Calculated properties

crystal & symmetry & system & method & remark & result \\
\hline
C7H3NO4²⁻ coordination to aqueous [Cu(H2O)4]⁺ forming [Cu(C7H3NO4)(H2O)]⁻ with loss of 3 H2O & - & ligand, in any protonation state: dipicolinate & DLPNO-CCSD(T)/CBS//B3LYP-D4 plus ωB97M-V/SMD solvation with no outer waters & the same calculation in ωB97M-V/SMD missed its lab check; the method's mean absolute error on like measurements is 9.5 log units & log10 of the binding constant at 25 °C 15.8 \\
a-HfO2 on a-SiO2 & - & O vacancy with added 2 F (charge 0; 0.5 Å into the amorphous HfO2 from the interface; nearest its centre are Hf at 1.3 Å, O at 1.4 Å and F at 1.8 Å) in a stack & PBEsol on HSE06 geometries & atoms' shifts narrowly missed their lab check; one small model of the interface; includes a wider rearrangement of the stack & initial-state O 1s binding-energy shift caused by the defect (one atom 2.8 Å from the defect's centre, the higher in value of 2 sorts there) 0.18 eV; initial-state O 1s binding-energy shift caused by the defect (one atom 2.9 Å from the defect's centre) 0.20 eV; initial-state Hf 4f binding-energy shift caused by the defect (one atom 3.3 Å from the defect's centre) 0.21 eV; initial-state O 1s binding-energy shift caused by the defect (one atom 3.4 Å from the defect's centre) 0.02 eV; initial-state O 1s binding-energy shift caused by the defect (one atom 4.0 Å from the defect's centre) 0.41 eV; initial-state O 1s binding-energy shift caused by the defect (one atom 4.2 Å from the defect's centre) -0.37 eV \\
adsorbed molybdenum cluster of 4 atoms on clean monoclinic ZrO2(-111) & - & lowest total energy among the structures sampled, no cluster-surface reaction & r²SCAN+rVV10 & this method missed its lab check; rests on an intact structure that is metastable against reacting with the surface & binding energy per atom against isolated adatoms (positive if bound) 2.17 eV; energy to detach one atom as an isolated adatom 3.20 eV \\
Zr & P6_3/mmc & interstitial fluorine diffusion & DFT (r2SCAN) & not checked against measurements & migration barrier for diffusion in three dimensions (without zero-point energy) 1.33 eV; migration barrier for diffusion in three dimensions (with zero-point energy) 1.32 eV \\
the reaction Al(N(CH3)2)3* + CuCl* → Al(N(CH3)2)3Cl* + Cu* on Al/Cu-terminated θ-CuAl2(101) & - & - & rev-vdW-DF2 & the surface itself rearranges & Cu-Cl distance in the transition state (breaking bond) 2.42 Å; Al-Cl distance in the transition state (forming bond) 2.46 Å; magnitude of the transition state's imaginary frequency (rigid slab) 65 cm-1; net Bader charge on the adsorbate in the transition state -1.68 e; zero-point correction to the forward barrier 0.02 eV \\
Co in place of Si at the coincidence-lattice heterointerface of C54 TiSi2(001) and Ti-terminated TiN(111) & - & area per solute 1.38 nm², commensurate at 7:19 surface cells, twist angle of 4.2°, in-plane strains of -3.1% and -3.6% in TiN, lattice axes labelled a < b < c & DFT-PBEsol & not checked against measurements; an idealized interface, with no sites tried inside the TiN; may depend strongly on the coverage; the host has moments that may be an artifact; the interface was relaxed in a higher electronic state; the solute relaxes over 1 Å off that site & segregation energy from a substitutional site in bulk TiSi2 (negative if bound) (most stable site) -1.73 eV \\
monoclinic HfO2 & P2_1/c & rhenium-for-hafnium substitution, charge +2, spin 1/2, about C1 symmetry, nucleus: O with 1 Re at 1.86 Å and 2 Hf at 2.22 to 2.24 Å, 1.86 Å from the atom with the most spin & r²SCAN on HSE06 geometries & - & quadrupole coupling eQVzz/h of ¹⁷O 4.45 MHz; net spin on the atom (in its Voronoi cell) 0.036 electrons \\
oxygen interstitial near the heterointerface of an amorphous La2O3 film on amorphous SiO2 & - & 2.0 Å into the amorphous SiO2 from interface 1, bonded to 1 La + 1 O + 1 Si at charge 0, bonded to 2 Si at charge -2 & hybrid DFT (HSE06) & one site in one model; a metastable level; includes a wider rearrangement of the stack; the defect moves or rebonds away from this site; its depth differs with its charge; this method missed its lab check & transition level above valence band of amorphous La2O3 (-1/-2) 0.04 eV; transition level below conduction band of amorphous La2O3 (-1/-2) 4.68 eV; transition level above valence band of amorphous SiO2 (-1/-2) 2.08 eV; transition level below conduction band of amorphous SiO2 (-1/-2) 5.40 eV \\
hydrogenated amorphous silicon carbonitride (SiCN:H) with 21% H (modelled as Si46N32C26H28) & - & one HCl molecule, at one cell's bottleneck, in a ring of 10 Si, 6 C and 4 N atoms, centred 1.77 Å from the nearest atom of the undisturbed glass, closest contact H to H 1.42 Å & transition-state theory on r²SCAN+rVV10 & not checked against measurements; the glass is a bond-switching model; may hold only below about 10^2 Pa; for the intact gas, which may also react with the glass; uncertain by an order of magnitude or more; a real film may be far more permeable & log10 of the permeability in mol/(m s Pa) (that cell's, dilute gas, 25 °C) -30.0 \\
InAs & F-43m & (111)[11-2] shear at a constant hydrostatic pressure of 4 GPa, other stress components relaxed, stress and strain relative to the hydrostatic state & DFT (r2SCAN) & - & strain enthalpy (at 1.4% shear strain) 0.4 meV/atom; strain enthalpy (at 3.5% shear strain) 2.1 meV/atom; strain enthalpy (at 7% shear strain) 8.2 meV/atom; strain enthalpy (at 10.5% shear strain) 17.6 meV/atom; strain enthalpy (at 14% shear strain) 29.8 meV/atom; strain enthalpy (at 17.5% shear strain) 44.2 meV/atom \\
amorphous 3:2:1 indium-gallium-zinc oxide & - & Zn atom (bonded to 4 O; 3.21 Å from the defect) at an O vacancy holding one H (charge -1; as H on metal; the missing O was bonded to 1 In, 1 Ga and 1 Zn; nearest metals In at 1.7 Å, Ga at 1.8 Å, Ga at 2.7 Å, Ga at 3.1 Å and In at 3.7 Å) & DFT (r2SCAN) & such values missed their lab check; a learned potential made the glass; metals trap two of the electrons, and in HSE06 such forms are almost never as stable as charge +1; includes a lasting rearrangement of the glass & quadrupole coupling C_Q of ⁶⁷Zn 17.0 MHz; field-gradient asymmetry η 0.81 \\
bilayer of ZrSSe (Se-Zr-S from the bottom) on ZrSSe (S-Zr-Se from the bottom) sliding from AbC AbC to AbC BcA stacking & - & stacking sequence read from the bottom up, capital letters denote anions & DFT (LDA) & not checked against measurements & lattice constant (fixed at the lone layer's) 3.657 Å; sliding barrier (out of AbC AbC stacking) 54.32 meV per unit cell; sliding barrier per area (out of AbC AbC stacking) 4.689 meV/Å²; sliding barrier (out of AbC BcA stacking) 0.99 meV per unit cell; peak interlayer shear stress (out of AbC AbC stacking) 802 MPa \\
PtAl2 & Fm-3m & cubic fluorite phase, [221] tensile loading, zero lateral and shear stresses & DFT (r2SCAN) & past the first instability in r2SCAN & volume change (at 12.5% tensile strain) 3.2 %; volume change (at 15% tensile strain) 3.7 %; volume change (at 17.5% tensile strain) 4.0 %; volume change (at 18.8% tensile strain) 4.1 %; volume change (at 20% tensile strain) 4.1 %; volume change (at 22.5% tensile strain) 4.8 % \\
B2H6 adsorbed on GaN(0001) with NH2 on 3/4 of the top Ga atoms and NH3 on the remaining 1/4 & - & molecularly adsorbed at 0.95 per nm² & rev-vdW-DF2//r²SCAN+rVV10 & not checked against measurements; the slab has an unscreened polarization field & adsorption energy (negative if bound) -0.23 eV \\
lone Mn adatom on 1.5% biaxially compressed Cu(110) & - & - & r²SCAN+rVV10 & - & distance to the nearest Cu atom (at its lowest site) 2.52 Å; height above the clean surface's outermost atom (at its lowest site) 1.33 Å; Bader charge (at its lowest site) 0.57 e; magnitude of its Hirshfeld spin moment (at its lowest site) 4.72 μB \\
amorphous 1:1:2 indium-gallium-zinc oxide & - & O atom (bonded to 1 Ga and 2 Zn; 2.91 Å from the defect) at two interstitial H from a split H2 (charge 0; as one H on metal and a hydroxyl; the metals nearest to either H are Zn at 1.6 Å, Zn at 2.5 Å, In at 2.6 Å, In at 2.6 Å and In at 2.8 Å) & HSE06 on r²SCAN geometries & such values missed their lab check; a learned potential made the glass & quadrupole coupling C_Q of ¹⁷O 5.65 MHz \\
bilayer of PtSSe (S-Pt-Se from the bottom) in AbC AcB stacking & - & stacking sequence read from the bottom up, capital letters denote anions & r²SCAN+rVV10 & not checked against measurements & valence band maximum relative to the vacuum above (at 0.25 of the way from Γ to K) -5.142 eV; share of the valence band maximum on layer 1 from the bottom 60 %; share of the valence band maximum on layer 2 from the bottom 40 %; conduction band minimum relative to the vacuum above (at 0.77 of the way from Γ to K) -4.197 eV; share of the conduction band minimum on layer 1 from the bottom 7 %; share of the conduction band minimum on layer 2 from the bottom 93 % \\
AuAl2 & Fm-3m & argon interstitial, most stable position, referenced to gas-phase Ar & RPBE on rescaled r²SCAN geometries & not checked against measurements & solution energy (without zero-point energy) 6.26 eV; solution energy (with zero-point energy from r2SCAN) 6.30 eV \\
amorphous Ga-Zn oxide (Ga:Zn = 1:5) & - & Zn atom (with a share of the trapped electrons; neighbours O at 1.99, 2.05 and 2.17 Å; nearest metal Zn at 2.42 Å; 4.03 Å from the defect) at interstitial H (charge -1; as a hydroxyl; nearest metals Zn at 2.5 Å, Zn at 2.5 Å, Zn at 3.3 Å, Zn at 3.4 Å and Zn at 3.6 Å) & DFT (r2SCAN) & not checked against measurements; a learned potential made the glass; it may ionize in a larger cell; metals trap two of the electrons, and in HSE06 such forms are almost never as stable as charge +1; without the cell's charged background, about 0.2 eV higher per unit of positive charge; with the core hole its sign may differ & initial-state Zn 1s binding-energy shift (relative to its element's mean in the defect-free film) 0.53 eV; initial-state Zn 1s binding-energy shift (relative to the same atom without the defect) 0.54 eV \\
amorphous In-Ga-O with In:Ga = 1:5 & - & H atom (neighbours Ga at 1.54 Å (which has 4 O); nearest O at 2.47 and 2.50 Å) at interstitial H (charge -1; as H on metal; nearest metals Ga at 1.5 Å, Ga at 2.3 Å, Ga at 2.9 Å, Ga at 3.3 Å and In at 3.4 Å) & LAK on r²SCAN geometries & such values missed their lab check, which had only other elements; a learned potential made the glass; usually not the lowest form at this charge & quadrupole coupling C_Q of ²H 0.091 MHz; field-gradient asymmetry η 0.13 \\
free-standing wurtzite (P6_3mc) ZnO(0001) slab with 7 cation layers & - & 2×2 cell, 2 pairs of OH⁻ (+ face) and H⁺ (− face), 1 Zn → Mg per 36 Å² cell, dopants in the outermost cation plane at the − face & LDA on r²SCAN+rVV10 geometries & the same calculation in r2SCAN+rVV10 missed its lab check & segregation energy from the film's middle (negative if favorable) 0.016 eV per Mg \\
thermal ALD of W on W(110) from W(C6H6)2, then CH3CH(CH3)OH & - & doses: 10 Pa for 2 s then 100 Pa for 10 s, with 5 s purges & a mean-field microkinetic model on rev-vdW-DF2 (worse than guessing on published processes) & this model missed its lab check; the model has no sink for the precursor's carbon, so any that stays limits growth; no growth of W, with solid WC favoured; that may be false, as this functional puts deposition too far uphill & net W growth per cycle (300 °C) 0.00 atoms/nm²; net W growth per cycle (400 °C) 0.00 atoms/nm² \\
InGaZnO4 & P2/m & vanadium (V, which isn't a vacancy) on Ga's site, Ga and Zn ordered in rows, charge 0, spin 1, about Cs symmetry, nucleus: O with 1 V at 1.89 Å, 2 Zn at 1.98 Å and 1 Ga at 2.15 Å, 1.89 Å from the atom with the most spin & PBEsol on HSE06 geometries & - & isotropic ¹⁷O hyperfine coupling a 1.32 MHz; axial ¹⁷O hyperfine coupling b (A∥ = a + 2b) -2.44 MHz; quadrupole coupling eQVzz/h of ¹⁷O 2.44 MHz; net spin on the atom (in its Voronoi cell) 0.012 electrons \\
reaction cyclo[CCCCHCHCH]* → CCHCHCHCC* on Si/Ti-terminated C54-TiSi2(131) (axes a < b < c) & - & - & harmonic transition-state theory on RPBE//rev-vdW-DF2 & - & log10 of the forward rate constant in s⁻¹ (200 °C) -1.7; log10 of the forward rate constant in s⁻¹ (300 °C) 0.8; log10 of the forward rate constant in s⁻¹ (400 °C) 2.6; log10 of the backward rate constant in s⁻¹ (300 °C) 2.0 \\
ordered Hf0.5Zr0.5O2 & Pc & silicon-for-hafnium substitution next to interstitial oxygen, polar orthorhombic phase, Hf and Zr in alternate (001) planes, charge +1, spin 1/2, about C1 symmetry, nucleus: O with 1 Si at 1.80 Å, 2 Zr at 2.12 to 2.79 Å and 1 Hf at 2.31 Å, 2.49 Å from the atom with the most spin & DD-PBE0 on HSE06 geometries & this charge is never the stable one & isotropic ¹⁷O hyperfine coupling a -4.38 MHz; axial ¹⁷O hyperfine coupling b (A∥ = a + 2b) -3.32 MHz; quadrupole coupling eQVzz/h of ¹⁷O -3.22 MHz; net spin on the atom (in its Voronoi cell) 0.017 electrons \\
a-HfO2 on a-In2O3 & - & O vacancy with 2 N in place of 2 O beside it (charge +6; 0.7 Å into the amorphous In2O3 from the interface; nearest its centre are O at 1.1 Å, Hf at 1.2 Å and N at 2.1 Å) in a stack & PBEsol on HSE06 geometries & atoms' shifts narrowly missed their lab check; one small model of the interface; includes a wider rearrangement of the stack; an unsure alignment; atoms move off their sites; the defect has rebonded away from its first site & initial-state O 1s binding-energy shift caused by the defect (one atom 5.0 Å from the defect's centre) 0.15 eV \\
Ti substituting for Ni at the Σ9 (221)[1-10] symmetric tilt grain boundary in CsCl-type NiAl & - & 1.35 solute atoms per nm² & DFT-PBEsol & not checked against measurements; a lower structure may exist & segregation energy from the same sort of site in bulk NiAl (negative if bound) (most stable site) -1.17 eV \\
a single Ni adatom on Ru(0001) under 3% of biaxial tension & - & - & transition-state theory on r²SCAN+rVV10 & not checked against measurements & rate per path of hopping in the easiest direction (25 °C) 2.5e+06 s⁻¹; rate per path of hopping in the easiest direction (100 °C) 4.5e+07 s⁻¹; rate per path of hopping in the easiest direction (250 °C) 1.2e+09 s⁻¹; rate per path of hopping in the easiest direction (400 °C) 7.2e+09 s⁻¹ \\
amorphous In-Zn-O with In:Zn = 2:1 & - & In atom (bonded to 6 O; 2.97 Å from the defect) at interstitial H (charge -1; as H on metal; nearest metals In at 1.9 Å, In at 2.0 Å, Zn at 2.5 Å, Zn at 2.8 Å and In at 3.0 Å) & DFT (r2SCAN) & such values missed their lab check, which had only other elements; a learned potential made the glass; usually not the lowest form at this charge & quadrupole coupling C_Q of ¹¹⁵In 202 MHz; field-gradient asymmetry η 0.79 \\
a shorted capacitor of wurtzite Al0.67Sc0.33N (0001) between Pt(111) electrodes & - & 8 cation planes thick, ordered alloy with zigzag chains of the rarer cation, fcc Pt strained to fit the film, single domain, with 1/3 F added for each outermost cation at its top interface, polarized away from the top interface, at the interface that the polarization points away from & r²SCAN+rVV10 & not checked against measurements; an interface reacted & areal density of contacts from the film's N to the electrode's Pt 14.5 per nm²; shortest length of contacts from the film's N to the electrode's Pt 1.94 Å; mean length of contacts from the film's N to the electrode's Pt 2.03 Å; areal density of contacts from the film's Sc to the electrode's Pt 10.9 per nm²; shortest length of contacts from the film's Sc to the electrode's Pt 3.05 Å; mean length of contacts from the film's Sc to the electrode's Pt 3.32 Å \\
adsorbed Ag 4-mer on O-modified Mo(110) (2×1 adlayer, θ = 1/2, threefold-coordinated sites) & - & lowest total energy among the structures sampled, no cluster-surface reaction & r²SCAN+rVV10 & this method missed its lab check; a larger cell may hold a lower, longer shape; rests on an intact structure that is metastable against reacting with the surface & energy to split into adsorbed clusters of 2 and 2 atoms -0.22 eV \\
manganese interfacial diffusion at the coincidence-lattice interface of Cu(111) against Si3N4(0001) in its β phase & - & 9:1 supercell match, relative rotation 0°, with the strain (-0.3% and -0.3%) applied to Si3N4 & DFT-PBEsol & the same calculation in r2SCAN missed its lab check; an idealized interface & segregation energy from its most stable site in bulk Cu (negative if bound) -0.43 eV \\